the gas-phase reaction SnCl3(iPr-amd) → SnCl3 + iPr-amd (iPr-amd: N,N'-diisopropylacetamidinato) was studied in a collision-limit estimate on CCSD(T)//PBE0-D3(BJ) (remark: not checked against measurements), where its log10 of the upper limit to the high-pressure-limit rate constant (s⁻¹) at 200 °C equals -16.5, its log10 of the upper limit to the high-pressure-limit rate constant (s⁻¹) at 300 °C equals -10.0 and its log10 of the upper limit to the high-pressure-limit rate constant (s⁻¹) at 400 °C equals -5.4.
Within a collision-limit estimate on r²SCAN-D4//PBE0-D3(BJ), the gas-phase reaction GeF3Cl → GeF2Cl + F (remark: not checked against measurements) is found to have a log10 of the upper limit to the high-pressure-limit rate constant (s⁻¹) at 200 °C of -37.3, a log10 of the upper limit to the high-pressure-limit rate constant (s⁻¹) at 300 °C of -27.6 and a log10 of the upper limit to the high-pressure-limit rate constant (s⁻¹) at 400 °C of -20.9.